Compound & Space group & Case & Functional & Remark & A$_{iso}$(¹⁸⁹Os) [MHz] \\
\hline
diamond cubic elemental silicon & Fd$\bar{3}$m & osmium interstitial defect, charge 0, spin 1, about Td symmetry, nucleus: Os with 10 Si at 2.45 to 2.72 Å, part of the defect and with the most spin & DD-PBE0 on HSE06 geometries & transition-metal guests' couplings missed their lab check; much of the isotropic part may be the PAW potential's error; the PAW potential made test molecules' isotropic parts too large; the orbital term is left out, and may be large; the isotropic part lacks core polarization & -113 \\